Q: What does DFT-PBEsol give for HgNi6Mn (P4/mmm, no. 123)?
A: The density of states within about 0.2 eV of the Fermi level is 1.188 states/eV per atom, the spin polarisation near the Fermi level is -25.45 %, the largest spin moment on one atom is 3.076 μB, the magnetocrystalline anisotropy (positive for an easy axis) is 0.002 meV/atom, the magnetocrystalline anisotropy per volume (positive for an easy axis) is 0.033 MJ/m³ and the orbital moment of the most magnetic element is 0.020 μB.

Q: What does DFT-HSE06 give for ZnPbHg6Te8 (Pm) (remark: doubtful)?
A: The calculated smallest direct gap is 0.713 eV.

Task: estimate the DFT-PBEsol result for MoWO6 (P4mm) (-2.4% uniaxial strain along [110], other dimensions held) (remark: doubtful: two programs disagree under PBEsol).
Answer: hole mass (harmonic mean over directions) 2.580 m_e and energy relative to the unstrained cell 13.52 meV/atom

Q: What does EAM (force field) give for Cu4Ag3 (I4/mmm, no. 139) (remark: doubtful: it relaxed to a cell whose proportions differ from the given one's by over 8%)?
A: The shear modulus (Hill average) is 35.22 GPa, the Young's modulus (Hill average) is 96.75 GPa, the elastic constant C11 is 194.9 GPa, the elastic constant C12 is 85.23 GPa, the elastic constant C13 is 120.2 GPa and the elastic constant C33 is 127.0 GPa.

Task: estimate the DFT-PBEsol result for Zn3BeS2Se2 (R3m, no. 160).
Answer: bulk modulus 75 GPa

Task: estimate the DFT-HSE06 result for Si3Se4 (C2/m, no. 12).
Answer: density of states within about 0.2 eV of the Fermi level 0.255 states/eV per atom

Task: estimate the rSCAN result for Cr2Ta2Ti2C3 (C2/m, no. 12) (on the lattice of Ti2Ta2Nb2C3).
Answer: density of states within about 0.2 eV of the Fermi level 0.496 states/eV per atom

Q: What does DFT-PBEsol give for AuPtO2 (P2/m, no. 10) (-2% uniaxial strain along [001])?
A: The volume is 13.9 Å³ per atom.

Q: What does MACE-MPA-0 (machine-learned potential) give for CoBa4 (Pm-3m, no. 221)?
A: The shear modulus (Hill average) is 6.17 GPa, the Young's modulus (Hill average) is 16.19 GPa, the elastic constant C11 is 26.20 GPa, the elastic constant C12 is 8.34 GPa, the elastic constant C44 is 4.80 GPa and the Poisson's ratio (Hill average) is 0.311.

Q: What does LAK give for MgPb4S5 (I4, no. 79)?
A: The hole mass (harmonic mean over directions) is 0.515 m_e.

Task: estimate the DFT-PBEsol result for PuSn (Fm-3m) (remark: not the ground state; doubtful).
Answer: energy of formation -0.01 eV per atom

Q: What does DFT-r2SCAN give for MnYC2 (Cmcm, no. 63) (spins up-down-up-down) (remark: doubtful)?
A: The volume is 12.1 Å³ per atom.